Simulation summary

compound	system	method	integrated spin density summed over all Si sites [electrons]	integrated spin density summed over all Ta sites [electrons]
diamond cubic Si	point defect Ta_Si, defect charge 0, total spin 1/2, point symmetry close to D2d	r2SCAN on HSE06 geometries	0.34	0.66